Simulation summary

- wurtzite gallium nitride, interstitial Fe (Fe(i)): DFT-HSE06 minimum Fe–N interatomic distance in charge state +3 1.92 Å, minimum Fe–N interatomic distance in charge state +2 1.92 Å, minimum Fe–N interatomic distance in charge state +1 2.08 Å
- YAl3N4 (Cm, No. 8), substitutional Fe impurity at the Al site (Fe(Al)), alloy with ordered site occupancy, 2a crystallographic site with 4 adjacent nitrogen atoms, 1.96 Å away on average: DFT-r2SCAN minimum Fe–N interatomic distance in charge state +3 1.75 Å, off-center displacement of Fe (charge state +3) 0.12 Å, minimum Fe–N interatomic distance in charge state +2 1.82 Å, off-center displacement of Fe (charge state +2) 0.11 Å, minimum Fe–N interatomic distance in charge state +1 1.87 Å, off-center displacement of Fe (charge state +1) 0.04 Å
- ScAl7N8 (Cm, No. 8), substitutional Fe impurity at the Sc site (Fe(Sc)), alloy with an ordered atomic arrangement: DFT-HSE06 minimum Fe–N interatomic distance in charge state -1 2.02 Å, off-center displacement of Fe (charge state -1) 0.06 Å